Relaxed structures from a DFT study of Ga on Hf's site near the interface of amorphous HfO2 on amorphous InGaZnO4

They can include metastable forms and reference structures, such as a clean host or a free molecule. Learned potentials proposed many of the starting structures, and made any amorphous part.

A periodic cell (Ga21Hf39In20O160Zn20, net moment 1 μB), relaxed in HSE06:
260
Lattice="11 0 0 0 11 0 0 0 26.3517" pbc="T T T"
O 7.88 1.064 0.047
O 6.046 8.445 0.135
In 1.713 9.357 0.195
O 5.178 0.112 0.498
O 4.385 5.816 0.469
Ga 0.944 4.288 0.674
O 3.425 8.334 0.658
In 9.534 2.166 0.864
O 10.429 5.596 0.865
Zn 5.224 2.047 0.983
O 0.206 7.986 1.089
O 7.675 9.802 1.51
Zn 6.992 7.536 1.612
O 7.214 5.452 1.685
In 4.823 9.592 1.829
In 9.714 9.555 1.849
In 1.918 1.028 1.923
O 1.879 5.369 1.918
O 0.754 10.296 1.857
O 0.84 2.856 1.995
Zn 7.276 0.611 2.059
O 3.676 2.154 2.22
Ga 9.032 5.516 2.209
In 3.637 6.648 2.233
O 8.81 7.461 2.302
O 6.626 2.445 2.352
Ga 0.655 6.745 2.398
O 9.262 0.905 2.645
O 9.263 3.67 2.608
O 5.364 7.783 2.793
Zn 2.958 3.787 2.891
Zn 6.188 4.239 2.86
O 3.205 10.441 2.87
O 1.967 7.809 3.103
O 5.87 10.866 3.397
O 4.513 4.907 3.457
O 10.483 5.925 3.603
Ga 1.608 9.602 3.564
Zn 4.25 0.941 3.726
Zn 8.155 2.478 3.817
In 0.122 3.846 3.773
O 10.318 9.306 3.916
O 1.221 0.62 4.103
O 7.676 6.002 4.541
In 9.136 7.603 4.504
In 10.196 0.387 4.584
O 2.005 4.045 4.575
In 5.81 7.2 4.75
Ga 6.855 10.385 4.842
O 3.695 6.856 4.935
O 6.8 3.271 5.047
O 7.305 8.657 4.973
O 8.188 0.669 5.238
O 10.22 2.656 5.185
O 3.75 1.702 5.417
O 2.041 9.422 5.423
In 3.645 4.856 5.537
Ga 7.268 4.822 5.891
In 2.018 0.613 6.083
Zn 5.448 2.163 6.067
Ga 3.005 8.028 6.121
O 5.988 0.085 6.326
O 5.645 5.626 6.301
O 9.927 7.495 6.454
O 10.957 10.747 6.493
O 4.755 8.481 6.715
Zn 0.388 8.795 6.752
Ga 10.642 3.048 6.935
Ga 7.745 0.974 7.085
O 0.073 4.759 7.432
O 8.328 4.898 7.404
O 1.829 7.428 7.379
Ga 4.877 10.151 7.465
O 1.003 1.919 7.597
O 3.305 4.519 7.556
Ga 9.766 6.088 7.58
O 6.478 2.238 7.713
Zn 5.543 6.969 7.729
O 3.13 10.7 7.692
O 9.2 2.169 7.763
Zn 1.75 5.609 8.077
O 8.45 10.597 8.083
In 10.392 0.381 8.429
O 7.17 7.296 8.699
O 0.588 9.527 8.833
In 7.802 3.456 8.926
O 5.736 10.41 9.04
Zn 2.028 2.26 9.158
Ga 2.367 9.994 9.248
Ga 4.202 4.536 9.25
O 4.501 6.438 9.262
O 10.233 6.663 9.328
In 7.546 9.203 9.272
Zn 5.502 1.39 9.451
O 3.932 2.689 9.549
O 6.102 4.485 9.997
O 3.618 8.904 10.017
O 2.391 5.394 10.105
Ga 10.887 8.321 10.059
O 2.147 0.467 10.271
O 7.173 1.963 10.294
O 10.089 0.9 10.392
In 6.315 6.602 10.548
Ga 3.144 7.133 10.542
O 8.997 3.96 10.615
O 9.265 9.011 10.598
Ga 9.609 5.687 10.783
O 1.352 2.751 10.944
O 1.374 7.89 11.069
O 6.471 8.779 11.089
Ga 4.9 9.84 11.108
O 5.022 0.667 11.298
In 8.331 0.686 11.376
Zn 0.643 0.613 11.551
In 3.374 1.847 11.567
Ga 1.691 4.408 11.626
O 8.16 6.431 11.613
Zn 6.774 3.367 11.697
O 10.986 5.209 11.903
O 4.532 6.733 11.87
O 3.469 3.918 12.159
In 9.857 3.251 12.48
In 8.571 8.448 12.534
O 0.293 9.957 12.571
O 4.232 9.421 12.794
O 7.929 2.178 12.901
Ga 4.449 5.225 12.888
Ga 1.037 8.324 12.953
O 8.095 10.513 13.014
O 10.77 1.57 13.189
O 6.169 4.53 13.153
O 2.635 1.03 13.321
O 10.374 7.487 13.352
O 1.995 6.705 13.452
Zn 5.52 8.271 13.505
O 1.147 3.92 13.595
Zn 7.741 5.801 13.713
O 7.223 7.641 13.832
Zn 10.267 10.73 13.947
O 9.379 4.617 13.993
Hf 0.216 5.733 14.129
Zn 3.256 10.332 14.145
Hf 1.421 2.126 14.465
Hf 7.423 0.982 14.636
O 4.247 5.526 14.715
O 1.838 8.86 14.745
O 5.653 2.27 15.09
Hf 2.976 7.147 15.267
O 4.708 8.212 15.337
Hf 5.657 4.249 15.409
O 8.963 10.9 15.391
O 0.66 0.32 15.518
O 8.437 2.365 15.727
O 7.336 5.197 15.666
O 6.088 10.84 15.728
O 2.869 2.622 15.848
O 1.637 5.676 15.828
O 0.099 2.794 15.942
O 10.196 6.016 15.916
O 3.345 10.747 16.054
Hf 9.174 4.281 16.198
Hf 4.514 1.271 16.529
Hf 10.001 1.163 16.582
Hf 1.301 9.736 16.71
Hf 5.833 9.047 16.783
O 7.504 8.049 16.94
O 2.397 7.861 17.14
O 10.801 8.259 17.137
O 5.385 4.3 17.348
Hf 1.749 3.346 17.482
Hf 0.59 6.408 17.45
O 10.867 4.336 17.661
O 10.463 10.602 17.821
O 5.088 7.422 17.929
O 5.842 1.482 18.046
O 8.295 4.628 17.964
Hf 9.035 8.756 18.135
Hf 6.73 6.115 18.174
O 9.326 1.974 18.311
O 3.464 2.288 18.261
O 2.248 10.259 18.346
O 5.086 9.932 18.522
O 2.087 5.143 18.556
O 7.944 10.399 18.558
O 1.03 1.965 18.653
Hf 3.522 8.505 19.011
Hf 5.204 3.224 19.165
O 8.115 7.193 19.21
Hf 9.805 3.775 19.31
O 10.575 6.128 19.33
Hf 9.646 0.405 19.65
Hf 6.29 0.261 19.734
Hf 2.548 0.839 19.682
O 5.822 5.3 19.718
O 1.653 7.759 19.686
O 9.975 8.958 19.966
O 6.828 2.521 20.175
O 4.548 1.291 20.358
Hf 1.36 5.754 20.379
O 8.619 4.784 20.546
O 0.501 0.165 20.609
O 2.966 9.903 20.607
O 0.404 4.02 20.717
O 4.238 7.582 20.667
O 9.675 2.19 20.767
O 4.149 3.844 20.808
O 8.068 0.15 20.918
Hf 9.244 6.688 20.919
Hf 0.788 9.114 21.026
O 2.266 1.989 21.38
O 5.921 9.94 21.459
Hf 4.645 5.714 21.603
O 0.151 7.028 21.748
Hf 7.521 3.555 21.755
Hf 0.375 2.207 21.862
O 7.881 7.816 21.871
O 2.528 5.917 21.997
Hf 4.126 2.347 22.336
O 6.477 5.207 22.312
Hf 4.157 9.149 22.261
Hf 7.857 9.774 22.404
O 2.068 8.678 22.602
O 10.015 9.541 22.562
O 4.143 0.25 22.652
O 6.141 2.449 22.867
O 8.938 5.615 22.882
O 5.039 7.385 23.09
O 8.664 2.886 23.281
O 4.093 4.244 23.284
O 0.565 0.773 23.431
O 0.409 3.34 23.517
Hf 1.52 6.955 23.46
Hf 7.244 6.717 23.569
O 8.444 0.078 24.024
O 7.188 8.75 24.115
O 3.289 1.734 24.21
Hf 9.727 4.357 24.335
Hf 10.343 10.387 24.364
O 3.997 9.379 24.478
O 6.033 0.348 24.602
Hf 7.209 2.022 24.611
O 0.086 5.998 24.581
O 2.959 6.408 24.725
O 5.868 5.895 24.906
O 0.593 8.614 24.864
Hf 1.266 1.93 24.986
Ga 4.183 0.188 25.069
Hf 4.056 4.491 25.245
O 8.466 6.353 25.28
Hf 4.577 7.543 25.32
O 8.285 3.594 25.64
O 5.578 3.133 25.735
Hf 7.237 10.056 25.771
O 10.827 0.743 25.91
O 10.804 3.283 25.924
O 2.344 3.622 25.933
Hf 10.153 7.265 25.851
O 9.277 9.225 25.867
O 2.425 0.359 26.15
Zn 6.959 4.911 26.208

A periodic cell (Ga21Hf39In20O160Zn20, charge -1), relaxed in HSE06:
260
Lattice="11 0 0 0 11 0 0 0 26.3517" pbc="T T T"
O 7.951 1.112 0.035
O 6.036 8.421 0.132
In 1.768 9.401 0.112
O 4.356 5.715 0.432
Ga 0.825 4.322 0.698
O 3.418 8.302 0.66
O 5.567 0.066 0.793
Zn 5.213 1.982 0.928
In 9.613 2.07 0.932
O 10.388 5.619 0.866
O 0.21 7.994 1.089
O 7.77 9.749 1.523
Zn 7.022 7.562 1.591
O 7.197 5.46 1.655
O 0.802 10.299 1.808
In 1.911 1.037 1.937
In 4.806 9.536 1.855
In 9.77 9.526 1.853
O 0.743 2.814 1.974
O 1.832 5.345 1.963
Zn 7.188 0.531 2.081
O 3.657 2.147 2.186
Ga 9.004 5.505 2.215
In 3.624 6.61 2.161
O 6.56 2.415 2.41
Ga 0.65 6.766 2.42
O 8.81 7.427 2.351
O 9.247 3.678 2.629
O 9.224 0.907 2.714
Zn 6.146 4.233 2.749
O 5.358 7.721 2.777
Zn 2.966 3.794 2.863
O 3.214 10.454 2.851
O 1.992 7.802 3.111
O 4.518 4.9 3.457
O 5.876 10.787 3.516
O 10.501 5.922 3.629
Ga 1.629 9.594 3.562
Zn 4.307 0.944 3.701
Zn 8.107 2.457 3.77
In 0.113 3.846 3.785
O 10.373 9.283 3.916
O 1.224 0.593 4.096
O 7.695 5.93 4.533
In 9.147 7.571 4.514
In 10.198 0.375 4.605
O 2.018 3.99 4.562
In 5.821 7.105 4.709
Ga 6.871 10.31 4.935
O 3.71 6.822 4.979
O 7.302 8.569 5.027
O 6.868 3.165 5.139
O 10.258 2.63 5.204
O 8.219 0.569 5.316
O 3.772 1.683 5.407
O 2.084 9.418 5.424
In 3.644 4.816 5.539
Ga 7.289 4.761 5.893
In 2.044 0.597 6.075
Zn 5.466 2.107 6.092
Ga 3.028 8.017 6.141
O 5.662 5.568 6.302
O 6.007 0.048 6.407
O 9.938 7.484 6.463
O 10.986 10.726 6.506
O 4.753 8.463 6.772
Zn 0.404 8.782 6.752
Ga 10.66 3.035 6.947
Ga 7.759 0.959 7.12
O 0.084 4.751 7.439
O 8.338 4.889 7.419
O 1.829 7.426 7.386
Ga 4.876 10.124 7.525
O 1.021 1.904 7.603
O 3.3 4.502 7.563
Ga 9.773 6.077 7.587
Zn 5.573 6.934 7.712
O 3.137 10.706 7.717
O 6.481 2.212 7.761
O 9.216 2.16 7.781
Zn 1.756 5.608 8.082
O 8.463 10.595 8.145
In 10.413 0.373 8.437
O 7.183 7.28 8.709
In 7.814 3.448 8.937
O 0.594 9.521 8.85
O 5.735 10.391 9.103
Zn 2.042 2.252 9.161
Ga 4.211 4.529 9.249
O 4.514 6.426 9.256
O 10.242 6.66 9.333
In 7.558 9.181 9.296
Ga 2.368 9.99 9.264
Zn 5.52 1.392 9.472
O 3.94 2.686 9.56
O 6.11 4.474 10.004
O 3.625 8.896 10.015
O 2.395 5.397 10.105
Ga 10.896 8.314 10.072
O 2.161 0.463 10.287
O 7.194 1.959 10.315
O 10.112 0.898 10.4
Ga 3.153 7.13 10.54
O 9.021 3.957 10.612
In 6.318 6.588 10.553
O 9.275 8.998 10.616
Ga 9.615 5.686 10.786
O 1.358 2.754 10.94
O 1.386 7.891 11.077
O 6.479 8.758 11.108
Ga 4.92 9.847 11.095
O 5.035 0.679 11.321
In 8.357 0.681 11.384
Zn 0.659 0.61 11.566
In 3.381 1.851 11.576
Ga 1.693 4.41 11.624
O 8.163 6.421 11.618
Zn 6.768 3.349 11.71
O 10.996 5.22 11.902
O 4.533 6.73 11.868
O 3.468 3.92 12.165
In 9.865 3.252 12.481
In 8.573 8.442 12.547
O 0.288 9.954 12.574
O 4.236 9.427 12.78
O 7.937 2.175 12.908
Ga 4.445 5.229 12.893
Ga 1.042 8.325 12.96
O 8.095 10.507 13.015
O 6.164 4.528 13.146
O 10.768 1.567 13.186
O 2.626 1.026 13.316
O 10.379 7.487 13.354
O 2 6.702 13.456
Zn 5.52 8.276 13.499
O 1.141 3.915 13.588
Zn 7.738 5.795 13.708
O 7.219 7.634 13.835
O 9.382 4.619 13.985
Zn 10.267 10.73 13.954
Hf 0.22 5.732 14.129
Zn 3.265 10.329 14.141
Hf 1.42 2.124 14.469
Hf 7.418 0.985 14.637
O 4.248 5.533 14.717
O 1.838 8.864 14.737
O 5.646 2.272 15.083
Hf 2.975 7.154 15.273
O 4.7 8.226 15.325
Hf 5.653 4.249 15.409
O 8.961 10.908 15.39
O 0.656 0.331 15.511
O 8.427 2.373 15.723
O 7.333 5.196 15.651
O 6.081 10.842 15.718
O 2.865 2.636 15.838
O 1.632 5.676 15.828
O 0.088 2.809 15.929
O 10.189 6.025 15.905
O 3.336 10.756 16.043
Hf 9.17 4.288 16.193
Hf 4.505 1.277 16.529
Hf 9.996 1.176 16.582
Hf 1.292 9.748 16.712
Hf 5.829 9.052 16.782
O 7.501 8.055 16.935
O 2.383 7.872 17.133
O 10.787 8.273 17.127
O 5.373 4.302 17.339
Hf 0.575 6.424 17.446
Hf 1.743 3.369 17.473
O 10.856 4.352 17.652
O 10.462 10.614 17.807
O 8.286 4.639 17.95
O 5.08 7.422 17.906
O 5.828 1.486 18.037
Hf 9.024 8.767 18.14
O 3.449 2.303 18.25
Hf 6.724 6.124 18.174
O 9.307 1.98 18.299
O 2.236 10.287 18.334
O 2.072 5.166 18.549
O 5.079 9.935 18.509
O 7.931 10.406 18.547
O 1.009 1.991 18.631
Hf 3.52 8.518 19.014
Hf 5.191 3.227 19.163
O 8.097 7.208 19.217
Hf 9.797 3.774 19.301
O 10.555 6.163 19.313
Hf 9.647 0.406 19.649
Hf 6.283 0.27 19.745
Hf 2.53 0.86 19.683
O 5.818 5.301 19.703
O 1.63 7.791 19.671
O 9.96 9.023 19.959
O 6.811 2.517 20.172
O 4.526 1.286 20.353
Hf 1.345 5.79 20.37
O 8.603 4.773 20.527
O 0.506 0.186 20.603
O 4.219 7.596 20.636
O 2.958 9.934 20.595
O 9.687 2.196 20.741
O 0.376 4.062 20.711
O 4.143 3.843 20.789
O 8.07 0.178 20.911
Hf 9.225 6.674 20.925
Hf 0.779 9.14 21.025
O 2.235 2.037 21.358
O 5.947 9.943 21.428
Hf 4.641 5.737 21.601
O 0.127 7.055 21.733
Hf 7.495 3.562 21.754
Hf 0.353 2.253 21.873
O 7.901 7.843 21.875
O 2.504 5.94 21.98
Hf 4.091 2.346 22.333
O 6.489 5.237 22.281
Hf 4.144 9.253 22.265
Hf 7.839 9.793 22.395
O 2.051 8.696 22.581
O 10.007 9.594 22.578
O 3.944 0.254 22.794
O 8.921 5.636 22.85
O 6.123 2.444 22.872
O 5.04 7.399 23.055
O 8.686 2.883 23.233
O 4.133 4.332 23.201
O 0.529 0.844 23.44
Hf 1.512 6.977 23.447
O 0.396 3.41 23.518
Hf 7.215 6.759 23.563
O 8.376 0.126 24.023
O 7.127 8.812 24.103
O 3.237 2.18 24.266
Hf 9.664 4.409 24.32
Hf 10.304 10.44 24.376
O 3.974 9.304 24.474
Hf 7.22 2.037 24.609
O 0.067 6.034 24.568
Ga 4.016 0.244 24.663
O 5.903 0.431 24.75
O 2.931 6.386 24.707
O 5.852 5.905 24.869
O 0.591 8.657 24.85
Hf 1.236 2.05 24.971
Hf 3.959 4.382 25.164
O 8.468 6.431 25.237
Hf 4.564 7.5 25.287
O 8.151 3.698 25.502
O 5.54 3.151 25.766
Hf 10.148 7.311 25.827
O 9.269 9.254 25.827
Hf 7.173 10.093 25.817
O 10.685 3.292 25.92
O 2.547 0.362 25.988
O 10.905 0.742 25.951
O 2.208 3.715 25.984
Zn 6.802 4.888 26.214

A periodic cell (Ga20Hf40In20O160Zn20), relaxed in r2SCAN:
260
Lattice="11 0 0 0 11 0 0 0 26.3517" pbc="T T T"
O 6.09 8.418 0.13
In 1.661 9.343 0.237
O 4.411 5.806 0.433
O 5.237 0.077 0.484
O 3.469 8.409 0.55
Ga 0.867 4.256 0.682
O 10.328 5.531 0.851
Zn 5.248 2.067 1.013
In 9.018 2.469 1.019
O 0.208 7.963 1.1
O 7.72 9.868 1.47
Zn 7.028 7.623 1.686
O 1.89 5.434 1.801
O 7.22 5.514 1.779
In 4.814 9.59 1.865
In 9.749 9.599 1.871
O 0.771 10.317 1.867
In 1.897 1.075 1.998
O 6.867 2.513 2.02
O 0.973 2.965 2.086
Zn 7.294 0.59 2.209
O 3.743 2.14 2.227
In 3.716 6.573 2.296
O 8.841 7.553 2.326
Ga 9.03 5.62 2.352
Ga 0.75 6.789 2.434
O 9.235 0.974 2.711
O 9.263 3.773 2.759
O 5.393 7.808 2.813
Zn 2.946 3.771 2.884
O 3.217 10.472 2.878
Zn 6.295 4.151 2.953
O 2.079 7.867 3.054
O 4.56 4.842 3.388
O 5.877 10.915 3.424
O 10.553 6.022 3.631
Ga 1.627 9.618 3.62
Zn 4.226 0.946 3.791
In 0.161 3.921 3.861
O 10.437 9.322 3.929
O 1.251 0.646 4.124
Zn 8.384 2.48 4.083
O 7.779 6.039 4.519
O 2.05 4.119 4.579
In 9.214 7.67 4.58
In 10.233 0.368 4.651
In 5.859 7.244 4.801
O 6.803 3.32 4.912
O 3.732 6.799 4.915
Ga 6.859 10.429 4.899
O 7.365 8.714 4.963
O 10.208 2.677 5.226
O 8.208 0.702 5.296
O 3.731 1.788 5.426
O 2.103 9.42 5.45
In 3.76 4.765 5.559
Ga 7.343 4.835 5.853
In 2.044 0.644 6.145
Zn 5.43 2.219 6.093
Ga 3.046 7.982 6.112
O 5.724 5.627 6.302
O 5.967 0.121 6.358
O 9.973 7.567 6.528
O 0.007 10.757 6.542
O 4.814 8.461 6.697
Zn 0.463 8.819 6.844
Ga 10.642 3.089 6.997
Ga 7.752 1 7.149
O 0.117 4.804 7.428
O 8.39 4.899 7.374
O 1.896 7.45 7.43
Ga 4.894 10.128 7.494
O 3.344 4.505 7.598
Ga 9.795 6.124 7.611
O 1.008 1.952 7.651
O 6.484 2.3 7.693
Zn 5.593 6.949 7.749
O 3.161 10.716 7.736
O 9.209 2.189 7.808
Zn 1.799 5.612 8.072
O 8.484 10.607 8.102
In 10.417 0.422 8.497
O 7.239 7.259 8.712
In 7.8 3.514 8.93
O 0.613 9.552 8.88
O 5.764 10.408 9.072
Zn 2.039 2.28 9.206
Ga 4.22 4.527 9.288
O 4.539 6.449 9.281
In 7.593 9.185 9.284
Ga 2.399 9.996 9.284
Zn 5.506 1.39 9.443
O 10.286 6.687 9.357
O 3.947 2.66 9.586
O 3.668 8.9 10.019
O 6.097 4.477 10.059
O 2.434 5.383 10.138
Ga 10.918 8.336 10.103
O 2.181 0.459 10.333
O 7.177 1.98 10.266
O 10.071 0.96 10.477
Ga 3.172 7.138 10.548
O 9.055 3.977 10.574
In 6.35 6.591 10.57
O 9.296 9.035 10.648
Ga 9.659 5.696 10.793
O 1.336 2.735 10.995
O 1.418 7.899 11.103
O 6.512 8.764 11.132
Ga 4.943 9.841 11.111
In 8.238 0.594 11.339
O 5.123 0.664 11.354
Zn 0.647 0.599 11.572
In 3.424 1.806 11.601
Ga 1.725 4.396 11.646
Zn 6.725 3.301 11.708
O 8.2 6.411 11.65
O 0.022 5.207 11.927
O 4.561 6.747 11.912
O 3.513 3.886 12.166
In 9.853 3.176 12.387
In 8.572 8.423 12.568
O 0.326 9.962 12.612
O 4.229 9.405 12.786
O 7.906 2.135 12.895
Ga 4.468 5.212 12.881
Ga 1.063 8.32 12.973
O 8.138 10.494 13.079
O 10.773 1.552 13.243
O 6.193 4.506 13.168
O 2.682 1.001 13.371
O 10.4 7.474 13.375
Zn 5.505 8.198 13.443
O 2.017 6.686 13.475
O 1.218 3.918 13.607
Zn 7.783 5.772 13.675
O 7.207 7.596 13.863
Zn 10.205 10.711 13.923
O 9.394 4.559 13.975
Hf 0.223 5.699 14.108
Zn 3.283 10.291 14.16
Hf 1.423 2.116 14.439
Hf 7.44 0.966 14.63
O 4.254 5.494 14.72
O 1.848 8.84 14.771
O 5.663 2.246 15.059
Hf 5.69 4.227 15.348
Hf 2.984 7.097 15.271
O 4.694 8.197 15.303
O 8.98 10.884 15.442
O 0.681 0.317 15.562
O 8.443 2.354 15.738
O 7.343 5.219 15.68
O 6.088 10.835 15.725
O 2.883 2.596 15.845
O 0.107 2.803 15.926
O 1.647 5.617 15.854
O 10.195 6.013 15.898
O 3.381 10.689 16.085
Hf 9.183 4.268 16.166
Hf 4.499 1.266 16.49
Hf 10.026 1.164 16.596
Hf 5.791 9.055 16.738
Hf 1.28 9.716 16.684
O 7.465 8.056 16.902
O 2.378 7.833 17.148
O 10.782 8.259 17.106
O 5.381 4.288 17.299
Hf 1.743 3.352 17.438
Hf 0.573 6.399 17.43
O 10.851 4.325 17.648
O 8.284 4.614 17.946
O 5.038 7.421 17.892
O 10.417 10.591 17.862
O 5.818 1.471 18.031
Hf 6.728 6.122 18.07
Hf 9.009 8.77 18.088
O 9.303 1.979 18.332
O 3.45 2.293 18.267
O 2.215 10.226 18.354
O 2.082 5.129 18.549
O 5.066 9.922 18.541
O 1.003 1.928 18.569
O 7.906 10.4 18.572
Hf 3.476 8.509 18.937
Hf 5.209 3.249 19.076
O 8.097 7.178 19.14
Hf 9.77 3.801 19.287
O 10.563 6.103 19.3
Hf 9.57 0.424 19.646
Hf 2.498 0.848 19.647
O 5.81 5.324 19.649
Hf 6.231 0.262 19.723
O 1.649 7.747 19.704
O 9.948 8.836 19.934
O 6.799 2.513 20.128
O 4.504 1.275 20.389
Hf 1.356 5.728 20.364
O 8.574 4.802 20.521
O 0.43 0.173 20.589
O 4.249 7.589 20.609
O 2.967 9.938 20.643
O 4.083 3.892 20.687
O 0.367 4.006 20.711
O 9.558 2.229 20.825
Hf 9.24 6.706 20.848
O 8.003 0.117 20.931
Hf 0.727 9.106 21.027
O 2.199 2.049 21.302
Hf 4.674 5.717 21.513
O 5.818 9.975 21.559
Hf 7.568 3.476 21.717
O 0.133 6.952 21.744
O 7.827 7.766 21.819
Hf 0.314 2.207 21.86
O 2.551 5.918 21.959
Hf 4.137 8.986 22.144
Hf 4.103 2.487 22.167
O 6.467 5.119 22.252
Hf 7.792 9.717 22.392
O 10.066 9.418 22.456
O 2.045 8.636 22.589
O 6.07 2.396 22.765
O 8.92 5.541 22.873
O 5.035 7.278 23.001
O 3.531 0.603 23.072
O 4.065 4.248 23.238
O 0.509 0.737 23.383
O 8.556 2.852 23.379
Hf 1.487 6.906 23.445
Hf 7.228 6.644 23.502
O 0.256 3.29 23.556
O 3.12 1.74 23.974
O 8.492 10.865 23.964
O 7.098 8.657 24.086
Hf 10.372 10.233 24.291
Hf 9.623 4.359 24.393
O 4.059 9.3 24.351
O 6.08 0.28 24.469
Hf 7.055 2.092 24.626
O 0.08 5.91 24.598
O 2.97 6.39 24.697
O 5.853 5.825 24.858
O 0.616 8.502 24.855
Hf 1.004 1.857 25.035
Hf 4.178 0.143 25.055
Hf 3.96 4.499 25.221
O 8.453 6.309 25.24
Hf 4.628 7.499 25.318
O 5.309 2.894 25.572
O 8.073 3.672 25.702
Hf 7.339 10.018 25.735
O 10.857 0.465 25.846
O 2.237 3.564 25.828
O 9.261 9.098 25.814
Hf 10.157 7.191 25.88
O 10.625 3.138 26.037
O 2.426 0.455 26.166
O 7.879 1.046 26.216
Zn 6.974 5.184 26.293
